C13H11N3O2S (P-1, no. 2) by hybrid DFT (HSE06) -> calculated band gap 4.01 eV
CaHfBi2 (R-3m, no. 166) by r2SCAN+rVV10 -> calculated band gap 0.00 eV
Na3ScU2S6 (C2/m) by hybrid DFT (HSE06) -> calculated band gap 0.57 eV
Cs2NaAlBr6 (P-3m1, no. 164) by hybrid DFT (HSE06) -> calculated band gap 4.42 eV
Ba3GaN3 (P6_3/m, no. 176) by hybrid DFT (HSE06) -> calculated band gap 1.17 eV
MgMnTeO6 (P312) by hybrid DFT (HSE06) -> calculated band gap 3.87 eV
Rb2BaUTe4 (P2/m, no. 10) by hybrid DFT (HSE06) -> calculated band gap 1.61 eV
Pd14BiSb (P4/mmm, no. 123) by hybrid DFT (HSE06) -> calculated band gap 0.00 eV
C12H13BrO3 (P2_1, no. 4) by hybrid DFT (HSE06) -> calculated band gap 5.16 eV
ZnB9N (R-3m, no. 166) by GW (G0W0 from r2SCAN) -> calculated band gap 1.38 eV
Cs(BF4)2 (C2/m, no. 12) by DFT (r2SCAN) -> calculated band gap 1.11 eV
lead monoxide (PbO) (P2_12_12_1, no. 19) by hybrid DFT (HSE06) -> calculated band gap 2.78 eV [lab value: PbO (phase not stated): band gap 2.8 eV]
Rb2MgZnBi2 (Ibam, no. 72) by r2SCAN+rVV10 -> calculated band gap 0.27 eV
Al2O3 (Pna21) by hybrid DFT (HSE06) -> calculated band gap 7.00 eV [lab value: Al2O3 (hR10, R-3c): band gap 8.7 eV (ceramic, >99% purity)]
ScUF6 (Fm-3m, no. 225) by hybrid DFT (HSE06) -> calculated band gap 2.51 eV
VCo5Ni6 (Immm, no. 71) by DFT (r2SCAN) -> calculated band gap 0.00 eV